Crystal & Symmetry & System & Functional & Result \\
\hline
CaGa₂Sb₂O₇ & R32 & - & RS-DDH & calculated band gap 5.3 eV \\
Pb2SnSSe2 & P-3m1 & -2% biaxial strain in the (10-10) plane & PBEsol & volume 26 Å³ per atom \\